Simulation summary

diffusion of the interstitial B along the Σ9 (221)[1-10] symmetric tilt grain boundary in CsCl-type RuAl
functional: r2SCAN meta-GGA
remark: not checked against measurements; some host atoms leave their sites in the lowest form
activation energy for migration along [1-10]: 1.96 eV
activation energy for migration along [11-4]: 2.61 eV
lowest-direction migration energy relative to bulk: 0.59 eV
migration barrier in the easiest direction minus the bulk's, plus the segregation energy: -1.19 eV

zinc-blende GaAs (space group F-43m), Te migration by the vacancy mechanism, path: the lowest for long-range travel, on As's site, paired with a vacancy of As, charge -2
functional: HSE06 hybrid DFT
Em: 3.18 eV

zinc-blende ZnS (space group F-43m), Pt migration by the interstitial mechanism, path: the lowest for long-range travel, charge 0
functional: DFT (PBEsol)
remark: not checked against measurements
Em: 0.89 eV
migration volume (positive if pressure raises the barrier): -3.1 Å^3
strain derivative of the migration barrier for biaxial strain in the (001) plane (tensile positive), minimum over orientations: -1 meV/%
maximum ∂Em/∂ε_biax over orientations, (001) plane, tensile strain positive: 19 meV/%
lower limit over orientations of the slope of hopping barrier versus tensile strain, uniaxial loading along [110]: -44 meV/%
(∂Em/∂ε)_max over orientations, uniaxial stress along [110], tension positive: 42 meV/%

Ta2AlC (tantalum aluminum carbide) (space group #194), Zn diffusing by the vacancy mechanism, on Al's site, paired with a vacancy of Al
functional: PBEsol on r2SCAN geometries
remark: not checked against measurements; activation energies built on it missed their lab check
migration barrier within the (001) plane: 0.69 eV
E_saddle,max (solute hops) − E_min (solute–vacancy pair): 0.58 eV

diffusion of the pair of substitutional S and a vacancy on Si sites in bulk tetragonal MoSi2
functional: rev-vdW-DF2
remark: the same calculation in r2SCAN missed its lab check
migration energy barrier: 1.08 eV

TaN (tantalum nitride) (space group #187), Sb diffusing by the vacancy mechanism, on Ta's site, paired with a vacancy of Ta
functional: PBEsol on r2SCAN geometries
remark: not checked against measurements; activation energies built on it missed their lab check
migration barrier within the (001) plane: 3.84 eV
upper bound on the migration barrier for three-dimensional diffusion: 4.23 eV
E_saddle,max (solute hops) − E_min (solute–vacancy pair): 1.77 eV

Ti2AlN (space group P63/mmc), Li migration by the interstitial mechanism
functional: PBEsol on r2SCAN geometries
remark: not checked against measurements; a structure wasn't relaxed in its final electronic state
migration barrier within the (001) plane: 0.55 eV
upper bound on the migration barrier for three-dimensional diffusion: 4.06 eV
formation energy of the highest transition state for Li migration, referenced to bulk Li: 2.49 eV

Nb4N3 (niobium nitride) (space group #139), Li diffusing by the vacancy mechanism, on Nb's site, paired with a vacancy of Nb
functional: optB86b-vdW on r2SCAN geometries
remark: not checked against measurements; activation energies built on it missed their lab check
migration barrier within the (001) plane: 3.38 eV
upper bound on the migration barrier for three-dimensional diffusion: 4.23 eV
E_saddle,max (solute hops) − E_min (solute–vacancy pair): 1.56 eV